Computed values

H_i defect in amorphous In-Ga-Zn oxide, cation ratio In:Ga:Zn = 2:1:2, structure 4, 161 atoms per cell; HSE06 + transition-state theory with r2SCAN prefactors (remark: a learned potential made the glass; the activation energy is too high, to judge by measurements; corrected for the glass's own relaxation); activation energy of the defect's diffusivity (charge +1, 100 to 400 °C): 1.18 eV; log10 of the diffusivity's Arrhenius prefactor in cm²/s (charge +1, 100 to 400 °C): -1.7